First-principles data

Compound, Symmetry, Method, Result
Sr8Al, I4/mmm, r²SCAN, Sr 4d partial density of states at the Fermi level per eV per Sr atom 0.63; Al 3p partial density of states at the Fermi level per eV per Al atom 0.90
TlP2IO8, C2/m, r2SCAN shifted to the HSE06 gap, RI at 589 nm (vibration direction 30° from a) 1.99; refractive index n along [010] at λ = 589 nm 2.10; refractive index n for 589 nm light polarised at 25° to the c axis 2.14
Sn₄AgCu₃Ca₂, P4̄m2, r²SCAN, average atomic basin volume of calcium from Bader analysis 15.2 Å³; average atomic basin volume of copper from Bader analysis 18.7 Å³; average atomic basin volume of silver from Bader analysis 22.6 Å³; average atomic basin volume of tin from Bader analysis 27.2 Å³
Ti₃LaBa₂O₉, Cmmm, r2SCAN+U, Ba 5d partial density of states at the Fermi level per eV per Ba atom 0.020; La 5d partial density of states at the Fermi level per eV per La atom 0.033; La 4f partial density of states at the Fermi level per eV per La atom 0.039; Ti 3d partial density of states at the Fermi level per eV per Ti atom 0.66; O 2p partial density of states at the Fermi level per eV per O atom 0.020
AlLiP₂S₆, C2/c, r2SCAN+rVV10, elastic constant C11 89.4 GPa; elastic constant C12 20.0 GPa; elastic constant C13 6.7 GPa; elastic constant C22 106 GPa; elastic constant C23 5.4 GPa; elastic constant C33 26.7 GPa
Al₄ZnPt, I4₁/amd, r²SCAN, minimum Pt–Al interatomic distance 2.54 angstrom; minimum Zn–Al interatomic distance 2.57 angstrom
Sc7PS5, Cmcm, r²SCAN, minimum Sc–S interatomic distance 2.49 angstrom; minimum Sc–P interatomic distance 2.61 angstrom
Ag₅Cu₂La₄, P2/m, r²SCAN, elastic constant C46 3.0 GPa
Sc₆C₂AsS₃, C2/m, r²SCAN, occupied As 4p band center relative to the Fermi level -3.16 eV; occupation n_3p per S atom 4.8; occupied S 3p band center relative to the Fermi level -4.65 eV
AuSCl₃, C2/c, r2SCAN+rVV10, average atomic basin volume of gold from Bader analysis 24.9 Å³; average atomic basin volume of sulfur from Bader analysis 25.2 Å³; average atomic basin volume of chlorine from Bader analysis 28.4 Å³
Y5Sn3Ge, P63/mcm, r²SCAN, mean interband ε″ (800–2500 nm) 27
SnMgSi₂O₆, C2/c, r²SCAN, minimum Si–O interatomic distance 1.60 angstrom; minimum Mg–O interatomic distance 1.95 angstrom; minimum Sn–O interatomic distance 2.13 angstrom